Simulation summary

Cu7PtAu (space group No. 44), +2.4% (100) biaxial strain by r2SCAN meta-GGA => calculated energy band gap 0.00 eV
Ni5GeAs (space group No. 123) by HSE06 hybrid DFT => average volume per atom 11.8 Å3/atom
Ag2CuSn (space group No. 123) by PET-OMat-S (machine-learned potential) => elastic constant C44 20.77 GPa, Hill-averaged Poisson ratio 0.396, longitudinal wave velocity of the polycrystalline aggregate 3.360 km/s, polycrystalline transverse sound velocity 1.392 km/s, Θ_D (elastic) 179.4 K
NbCuAl (space group Imma) by r2SCAN meta-GGA => arithmetic mean of the Voigt and Reuss shear moduli 106.8 GPa, VRH-averaged elastic modulus E 265.0 GPa, Hill-averaged Poisson ratio 0.240, longitudinal wave velocity of the polycrystalline aggregate 6.682 km/s, polycrystalline transverse sound velocity 3.906 km/s, Θ_D (elastic) 528.8 K
Si13C (space group No. 44), P = 5 GPa by MACE-MPA-0 (machine-learned potential) => average volume per atom 17.9 Å3/atom
RuCo2GeSi2 (space group No. 38), ε_[001] = -1%, uniaxial by r2SCAN meta-GGA => total magnetic moment per atom 0.31 μB/atom
Au3Ga (space group Immm) by MACE-MPA-0 (machine-learned potential) (remark: doubtful: it relaxed to a cell whose proportions differ from the given one's by over 8%) => E_f -0.09 eV atom⁻¹
C2H6N10O2 (space group P-1), at 4 GPa by r²SCAN+D3(BJ) => distance from H to its farthest first-shell neighbor 1.056 Å, relative change in volume ΔV/V_0 -11.52 %
WZn7 (space group No. 225) by PET-OMAD-S (machine-learned potential) (remark: without LO-TO splitting) => ω_max(Γ) 239 cm^-1
Li7TaO6 (space group R3), +0.5% biaxial strain in the (10-10) plane by r²SCAN-L => harmonic mean of the directional hole effective masses 1.270 m_e
Ba3CaHf2O8 (space group No. 164) by evGW0@r²SCAN => calculated direct band gap 5.649 eV
vanadium digermanide (space group No. 180) by HSE06 hybrid DFT => average volume per atom 14.2 Å3/atom